Within r²SCAN, an O atom (bonded to 2 In and 2 Zn; 3.16 Å from the defect) at interstitial H (charge -1; as H on metal; nearest metals Zn at 1.6 Å, In at 2.3 Å, In at 2.6 Å, Zn at 3.7 Å and Ga at 3.7 Å) in amorphous mixed oxide of indium, gallium and zinc in the atomic proportions 3:1:1 (remark: such values missed their lab check; a learned potential made the glass; usually not the lowest form at this charge; includes a lasting rearrangement of the glass) is found to have a ¹⁷O quadrupolar coupling constant C_Q of 2.47 MHz and an EFG tensor asymmetry of 0.70. An O atom (bonded to 1 Ga and 2 Zn; 3.34 Å from the defect) at an O vacancy (charge +2; the missing O was bonded to 4 Zn; nearest metals Zn at 2.3 Å, Zn at 2.5 Å, Zn at 2.7 Å, Zn at 2.7 Å and Ga at 3.3 Å) in amorphous gallium-zinc oxide (1:1 Ga:Zn) was studied in LAK on r2SCAN geometries (remark: such values missed their lab check; a learned potential made the glass), where its ¹⁷O quadrupolar coupling constant C_Q equals 5.13 MHz. An O atom (bonded to 1 In, 1 Ga and 2 Zn; 3.10 Å from the defect) at an O vacancy holding one H (charge -1; as H on metal; the missing O was bonded to 2 In, 1 Ga and 1 Zn; nearest metals In at 1.8 Å, Zn at 1.9 Å, Ga at 2.3 Å, In at 2.6 Å and Zn at 3.0 Å) in InGaZnO₄ (amorphous) was studied in LAK on r2SCAN geometries (remark: such values missed their lab check; a learned potential made the glass; it may ionize in a larger cell; metals trap two of the electrons, and in HSE06 such forms are almost never as stable as charge +1; the sign means little, as η is near 1), where its ¹⁷O quadrupolar coupling constant C_Q equals -2.08 MHz. Within LAK on r2SCAN geometries, an O atom (bonded to 1 In, 1 Ga and 1 Zn at 1.82 to 2.10 Å) in amorphous mixed oxide of indium, gallium and zinc in the atomic proportions 5:1:6 (defect-free, quenched sample 7) (remark: such values missed their lab check; a learned potential made the glass) is found to have a ¹⁷O quadrupolar coupling constant C_Q of 3.80 MHz. Within LAK on r2SCAN geometries, an O atom (bonded to 1 In, 2 Ga and 1 Zn at 1.92 to 2.29 Å) in amorphous mixed oxide of indium, gallium and zinc in the atomic proportions 2:1:1 (defect-free, quenched sample 8) (remark: such values missed their lab check; a learned potential made the glass) is found to have a ¹⁷O quadrupolar coupling constant C_Q of 1.50 MHz. An O atom (bonded to 2 Ga and 1 Zn; to 2 Ga and 2 Zn without the defect; 2.64 Å from the defect) at an O vacancy (charge +2; the missing O was bonded to 2 Ga and 2 Zn; nearest metals Ga at 2.2 Å, Ga at 2.4 Å, Zn at 2.5 Å, Zn at 2.8 Å and Ga at 3.4 Å) in amorphous gallium-zinc oxide (5:1 Ga:Zn) was studied in r²SCAN (remark: such values missed their lab check; a learned potential made the glass; the sign means little, as η is near 1), where its ¹⁷O quadrupolar coupling constant C_Q equals 4.00 MHz and its EFG tensor asymmetry equals 0.97. Within r²SCAN, an O atom (neighbours Zn at 1.94 Å (which has 4 O), In at 2.04 Å (4 O), In at 2.10 Å (5 O); 3.88 Å from the defect) at interstitial H (charge -1; as H on metal; nearest metals Zn at 1.7 Å, In at 1.8 Å, Zn at 2.7 Å, Zn at 2.8 Å and Zn at 3.0 Å) in amorphous mixed oxide of indium, gallium and zinc in the atomic proportions 2:1:3 (remark: such values missed their lab check; a learned potential made the glass; usually not the lowest form at this charge; includes a lasting rearrangement of the glass; the sign means little, as η is near 1) is found to have a ¹⁷O quadrupolar coupling constant C_Q of -4.09 MHz and an EFG tensor asymmetry of 0.96. Within HSE06 on r2SCAN geometries, an O atom (bonded to 3 In; to 4 In without the defect; 3.31 Å from the defect) at interstitial H (charge -1; as a hydroxyl; nearest metals In at 2.6 Å, In at 2.6 Å, In at 2.9 Å, In at 3.2 Å and In at 3.5 Å) in amorphous In-Ga oxide (In:Ga = 3:1) (remark: such values missed their lab check; a learned potential made the glass; metals trap two of the electrons, and in HSE06 such forms are almost never as stable as charge +1) is found to have a ¹⁷O quadrupolar coupling constant C_Q of -5.24 MHz. Within r2SCAN with semicore states, an O atom (bonded to 2 In, 1 Ga and 1 Zn at 2.00 to 2.13 Å) in amorphous mixed oxide of indium, gallium and zinc in the atomic proportions 1:4:1 (defect-free, quenched sample 8) (remark: such values missed their lab check; a learned potential made the glass) is found to have a ¹⁷O quadrupolar coupling constant C_Q of 1.63 MHz. An O atom (bonded to 2 Ga and 1 Zn; 3.15 Å from the defect) at an O vacancy holding two H (charge +2; as one H on metal and a hydroxyl; the missing O was bonded to 2 Ga and 1 Zn; nearest metals Ga at 1.8 Å, Ga at 1.9 Å, Zn at 2.6 Å, Zn at 3.2 Å and Ga at 3.4 Å) in amorphous In-Ga-Zn oxide (In:Ga:Zn = 1:3:6) was studied in HSE06 on r2SCAN geometries (remark: such values missed their lab check; a learned potential made the glass), where its ¹⁷O quadrupolar coupling constant C_Q equals 4.38 MHz. Within HSE06 on r2SCAN geometries, an O atom (bonded to 3 In and 1 Zn; 2.79 Å from the defect) at interstitial H (charge +1; as a hydroxyl; nearest metals In at 2.6 Å, In at 2.7 Å, In at 2.8 Å, In at 2.9 Å and In at 3.1 Å) in amorphous In-Zn oxide (In:Zn = 5:1) (remark: such values missed their lab check; a learned potential made the glass) is found to have a ¹⁷O quadrupolar coupling constant C_Q of -2.22 MHz. An O atom (bonded to 2 In and 1 Zn; 3.00 Å from the defect) at interstitial H (charge -1; as H on metal; nearest metals In at 1.8 Å, In at 2.7 Å, Zn at 2.9 Å, In at 2.9 Å and Zn at 3.5 Å) in amorphous In-Zn oxide (In:Zn = 1:1) was studied in LAK on r2SCAN geometries (remark: such values missed their lab check; a learned potential made the glass; the structure isn't a minimum in HSE06; usually not the lowest form at this charge), where its ¹⁷O quadrupolar coupling constant C_Q equals -4.74 MHz. An O atom (bonded to 4 In; 3.95 Å from the defect) at an O vacancy holding one H (charge -1; as H on metal; the missing O was bonded to 2 In and 2 Zn; nearest metals Zn at 2.1 Å, Zn at 2.2 Å, In at 2.5 Å, In at 2.5 Å and In at 3.2 Å) in amorphous indium-zinc oxide (2:1 In:Zn) was studied in HSE06 on r2SCAN geometries (remark: such values missed their lab check; a learned potential made the glass; the structure isn't a minimum in HSE06; it may ionize in a larger cell; metals trap two of the electrons, and in HSE06 such forms are almost never as stable as charge +1; includes a lasting rearrangement of the glass), where its ¹⁷O quadrupolar coupling constant C_Q equals 4.11 MHz. An O atom (bonded to 1 In and 3 Zn at 1.98 to 2.13 Å) (the lower in coupling of 2 such) in amorphous indium-zinc oxide (1:5 In:Zn) (defect-free, quenched sample 6) was studied in r2SCAN with semicore states (remark: such values missed their lab check; a learned potential made the glass; the sign means little, as η is near 1), where its ¹⁷O quadrupolar coupling constant C_Q equals 1.03 MHz. Within HSE06 on r2SCAN geometries, an O atom (bonded to 3 Ga; 2.60 Å from the defect) at an O vacancy holding two H (charge +2; as one H on metal and a hydroxyl; the missing O was bonded to 2 In and 1 Ga; nearest metals Ga at 1.9 Å, In at 2.3 Å, In at 2.4 Å, In at 3.4 Å and Ga at 3.5 Å) in amorphous In-Ga oxide (In:Ga = 1:2) (remark: such values missed their lab check; a learned potential made the glass; includes a lasting rearrangement of the glass) is found to have a ¹⁷O quadrupolar coupling constant C_Q of 4.93 MHz. An O atom (bonded to 1 In and 3 Ga; 3.92 Å from the defect) at an O vacancy holding one H (charge -1; as H on metal; the missing O was bonded to 1 In and 2 Ga; nearest metals Ga at 1.7 Å, In at 1.9 Å, Ga at 2.1 Å, Ga at 3.1 Å and Ga at 3.6 Å) in amorphous In-Ga oxide (In:Ga = 1:5) was studied in LAK on r2SCAN geometries (remark: such values missed their lab check; a learned potential made the glass; metals trap two of the electrons, and in HSE06 such forms are almost never as stable as charge +1), where its ¹⁷O quadrupolar coupling constant C_Q equals -2.20 MHz.